Computed values

Compound; Space group; Case; Functional; Remark; Result; measured
tetragonal Re2ZnAl; P4/mmm, #123; -; DFT-PBE; doubtful: it includes the strain energy of another functional's geometry; energy of formation 0.26 eV/atom; -
In6P5As; C222; -; DFT-PBE; -; bulk modulus 58 GPa; -
Sn2ZrS6; P-3m1; -; PET-OMat-S+D3(BJ) (machine-learned potential); -; volume 22.3 Å³/atom; -
tetragonal NaScZr2O6; P4/mmm, #123; -; DFT-PBEsol; doubtful; mean electron mass 0.78 m_e; -
GeSb2Te4; R-3m; +1% biaxial strain in the (10-10) plane; DFT-PBEsol; -; "lattice constant a 4.220 Å; lattice constant c 39.21 Å; density 6.738 g/cm³; mean distance to the nearest neighbour 2.970 Å; shortest distance from Sb to its first shell of neighbours 2.994 Å; longest distance from Sb to its first shell of neighbours 3.171 Å"; unstrained GeSb2Te4 (stable, layered, R-3m): a = 4.24, c = 41.125 Å, density = 6.467 g/cm³ (calculated from lattice parameters)
Nb5N6; P63/mcm; +2% biaxial strain in the (11-20) plane; DFT-PBEsol; -; "energy relative to the unstrained cell 14.98 meV/atom; mean in-plane stress, positive in tension 10.96 GPa"; -
monoclinic CoPd3Si4; Pm, #6; -; PET-OMat-S (machine-learned potential); -; energy of formation -0.51 eV/atom; -
trigonal NbTiAlC; P-3m1, #164; -; DFT-PBEsol; -; density of states within about 0.4 eV of the Fermi level 0.341 states/eV per atom; -